1. ordered Cd₀.₂₅Hg₀.₂₅Zn₀.₅S (R3m, no. 160): PET-MAD-S 1.6+D3(BJ) (machine-learned potential) (remark: without LO-TO splitting) top zone-centre optical mode 339 cm^-1
2. Sr4SnP (P4/mmm): GGA-PBEsol V/N 35.8 Å3/atom